DFT results

Compound  Space group  System  measured  Theory  Remark  Energy of formation [eV/atom]
Y4PSe2Te  P2/m  -  -  MACE-MPA-0 (machine-learned potential)  -  -1.67
tetragonal Y2ZnIn  No. 123  -  -  HSE06 hybrid DFT  doubtful: it includes the strain energy of another functional's geometry  -0.52
rhombohedral KRhS2  No. 160  -  -  r2SCAN meta-GGA  -  -0.96
tetragonal Hf3TaCu4  No. 123  -  -  MACE-MPA-0 (machine-learned potential)  -  -0.01
monoclinic ordered In0.25Al0.5Ga0.25As0.5P0.5  No. 8  -  -  PET-MAD-S 1.6 (machine-learned potential)  -  -0.52
trigonal CrNb3C2N2  No. 156  -  -  HSE06 hybrid DFT  -  -0.46
Co4NiAg3  R-3m  -  -  r2SCAN meta-GGA  -  0.40
trigonal Pb2Hg3SnS6  No. 156  -  -  PET-OMat-S (machine-learned potential)  -  -0.23
monoclinic Co2PdNi2  No. 12  -  -  PET-OMat-S (machine-learned potential)  -  0.03
triclinic Ag2HgSiSeTe3  No. 1  -  -  MACE-MPA-0 (machine-learned potential)  -  -0.10
tetragonal Co5Pt4  No. 139  -  -  r2SCAN meta-GGA  -  -0.13
orthorhombic Co5Al  No. 38  spins ferromagnetic  -  DFT (PBEsol)  -  -0.10
rhombohedral Ga4SbBi3  No. 160  -  -  PET-MAD-S 1.6 (machine-learned potential)  -  -0.08
orthorhombic PtCoNi14  No. 38  -  -  HSE06 hybrid DFT  doubtful: it includes the strain energy of another functional's geometry  -0.16
orthorhombic PbCd2SnTe4  No. 47  -  -  r2SCAN meta-GGA  -  -0.38
rhombohedral InSnSe  No. 166  -  -  optPBE-vdW  -  -0.28
cubic CaPtSn  No. 198  -  -  SG4  -  -0.71
tetragonal Rh8Cu  No. 139  -  -  SevenNet-l3i5 (machine-learned potential)  -  0.00
cubic copper monosulfide  No. 216  -  CuS (covellite, P63/mmc): formation enthalpy -53.1 kJ/mol (298.15 K)  TM  -  -0.11
rhombohedral Na4CdAs2  No. 166  -  -  LAK  doubtful: it includes the strain energy of another functional's geometry  -0.50
rhombohedral Ti2InN  No. 166  -  -  MACE-MPA-0 (machine-learned potential)  -  -1.10
tetragonal HfOs4Zn2Ge  No. 123  -  -  MACE-MPA-0 (machine-learned potential)  -  0.04
tetragonal HfScIr2  No. 131  -  -  WC  doubtful: it includes the strain energy of another functional's geometry  -0.96
MoInO4  P-3m1  -  -  r2SCAN meta-GGA  -  -1.94